Calculated properties

We ran r2SCAN on HSE06 geometries on La on Hf's site in monoclinic HfO2 in P21/c (charge 0, spin 1/2, about C1 symmetry, nucleus: Hf with 7 O at 2.02 to 2.46 Å, 2.04 Å from the atom with the most spin) (remark: the isotropic part lacks core polarization) and found that its isotropic ¹⁷⁷Hf hyperfine coupling a is -19.0 MHz and its axial ¹⁷⁷Hf hyperfine coupling b (A∥ = a + 2b) is -0.82 MHz.